DFT results

At the r2SCAN level, perovskite calcium zirconium sulfide in Pnma, No. 62 shows an electron polaron mass of 0.75 m_0.